[PET-OMat-S (machine-learned potential)] Zn5STe4 (R3m) (remark: without LO-TO splitting): highest zone-center phonon frequency = 288 cm-1
[PBE] PdPtMn₂ (F-43m) (remark: not the ground state): net magnetic moment = 1.96 μB/atom
[PET-OMat-S (machine-learned potential)] CrTiNbN₃ (P-3m1), +2.4% uniaxial strain along [0001]: volume = 9.9 Å³/atom
[PBEsol] HfZrN₂ (P-1): volume = 11.6 Å³/atom
[PBEsol+D3] ZnSnSeTe (P-6m2), on the lattice of CdSnSeTe: theoretical band gap = 0.00 eV
[PET-OMat-S (machine-learned potential)] SrCaAsI (Pmm2): lowest optical phonon at the zone centre (negative if imaginary) = 35.17 cm⁻¹
[PBE] CoCu₂Ni (Cm): theoretical band gap = 0.00 eV
[PBE+U] Sn₅ZrCr₄O₁₅ (Cmm2): largest spin moment on one atom = 2.880 μB
[PBE] LiScHfZrO₆ (I-4): volume = 12.6 Å³/atom
[PET-OMat-S (machine-learned potential)] LuZrPt₄ (F-43m): lowest optical phonon at the zone centre (negative if imaginary) = -57.14 cm⁻¹
[MACE-MPA-0 (machine-learned potential)] Hf₄Ti₃N₇ (R-3m), +1.5% uniaxial strain along [0001]: energy relative to the unstrained cell = 2.406 meV/atom, uniaxial stress, positive in tension = 4.764 GPa
[PBEsol] Li4CuAsF3 (P6/mmm), +0.75% uniaxial strain along [0001] (remark: doubtful): mean transverse strain = -0.204 %
[PBEsol] Ge₅Si₃ (P3m1), +2.4% uniaxial strain along [1-100] (remark: without LO-TO splitting): highest zone-center phonon frequency = 464 cm-1
[PET-OMAD-S (machine-learned potential)] Hf2Zr3O10 (I4/mmm), +2% biaxial strain in the (001) plane, other dimensions held: energy relative to the unstrained cell = 16.38 meV/atom, mean in-plane stress, positive in tension = 11.61 GPa
[PBE] TiIr₃O₈ (Cmmm), -1% uniaxial strain along [001] (remark: doubtful: the average over energy may be far from the value at the Fermi level itself, and can even change the other way): density of states within about 0.4 eV of the Fermi level = 0.410 states/eV per atom
[PBEsol] Zr₂InN₂ (I4/mmm), at 2 GPa (remark: without LO-TO splitting): highest zone-center phonon frequency = 582 cm-1